{"formula": "amorphous InGaZnO4 of low density (5.24 g/cm³)", "case": "O atom (bonded to 3 In; 3.40 Å from the defect) at interstitial H (charge +1; as a hydroxyl; nearest metals Zn at 2.5 Å, Zn at 2.5 Å, In at 2.8 Å, In at 2.8 Å and Ga at 2.9 Å)", "xc": "HSE06 on r2SCAN geometries", "remark": "such values missed their lab check; a learned potential made the glass; includes a lasting rearrangement of the glass", "C_Q(¹⁷O) [MHz]": 3.56}